First-principles data

melt-quenched amorphous InGaZnO4 (quench rate 270 K/ps), O atom (bonded to 2 In, 1 Ga and 1 Zn; 3.48 Å from the defect) at interstitial H (charge +1; as a hydroxyl; nearest metals In at 2.7 Å, Zn at 2.8 Å, In at 2.8 Å, In at 3.1 Å and In at 3.1 Å); LAK on r2SCAN geometries (remark: such values missed their lab check; a learned potential made the glass; includes a lasting rearrangement of the glass); ¹⁷O C_Q: -2.81 MHz